| Compound | Case | Method | Remark | Defect level (0/-1) measured from the valence band edge of monoclinic HfO2 [eV] | (0/-1) charge-state transition energy measured downward from the bottom of the monoclinic HfO2 conduction band [eV] | 0/-1 CTL referenced to the VBM of amorphous SiO2 [eV] | E_CBM(a-SiO2) − ε(0/-1) [eV] | Defect level (-1/-2) measured from the valence band edge of monoclinic HfO2 [eV] | (-1/-2) charge-state transition energy measured downward from the bottom of the monoclinic HfO2 conduction band [eV] |
|---|---|---|---|---|---|---|---|---|---|
| O interstitial defect in the vicinity of the monoclinic HfO2(001)/a-SiO2 interface | 2.2 Å into the monoclinic HfO2 from interface 1, bonded to 2 Hf + 1 O at charge +2, bonded to 2 Hf + 1 Si at charge -2 | HSE06 hybrid DFT | one site in one model; a metastable level; the defect moves or rebonds away from this site; not converged with the cell's size; its depth differs with its charge; this method missed its lab check | 2.31 | 3.38 | 2.85 | 4.62 | 1.65 | 4.03 |